First-principles data

DFT (PBE) gives Fe₂Pt₈CoNi₅ in I-42m a net spin moment of 0.8 μB per atom.
r2SCAN+rVV10 predicts that the (001) surface of LaMnSi2 in Cmcm (4.0 Å film) has a net spin moment of 1.0 μB per atom.
DFT (r2SCAN) gives CoPdGe in P4/nmm a net spin moment of 0.3 μB per atom.
DFT (PBE) predicts that Heusler VMn₂Al (110) in Fm-3m (4.1 Å thin film) (remark: doubtful) has a net spin moment of 0.8 μB per atom.
PBE+D3(BJ) predicts that a sheet of VHfTaSe6 in R3 (2 layers) has a net spin moment of 0.2 μB per atom.
DFT (PBEsol) gives a (100) film of TaW (around 8 angstroms thick, outermost tantalum swapped out for vanadium) a net spin moment of 0.3 μB per atom.
DFT (PBE) gives FeCrSi2 in P21 a net spin moment of 0.3 μB per atom.
DFT (PBEsol) predicts that the (100) surface of Fe2Ni3 in C2/m (3.6 Å film) has a net spin moment of 1.6 μB per atom.